First-principles data

Formula; Case; Theory; Remark; Zero-point correction to the activation energy of diffusion [eV]
excess helium atom in a-Ti35Al15N50; average over simulation cells; DFT (r2SCAN); "not checked against measurements; the glass itself settled at a site, which makes this unsure; leaves out a cell with no converged saddle; a learned potential made the glass"; 0.02
excess boron atom in a-W2N; average over simulation cells; DFT (r2SCAN); "not checked against measurements; the glass itself settled at a site, which makes this unsure; a most stable site has a host atom moved to another place, and a lower one may have been missed; a cell of the glass isn't fully settled; the settled glass's own saddles weren't calculated, which makes the barrier unsure; a learned potential made the glass"; -0.02
excess helium atom in a-Ta36Si14N50; average over simulation cells; DFT (r2SCAN); "not checked against measurements; a cell of the glass isn't fully settled; the settled glass's own saddles weren't calculated, which makes the barrier unsure; the glass itself settled at a site, which makes this unsure; a most stable site has a host atom moved to another place, and a lower one may have been missed; a learned potential made the glass"; 0.03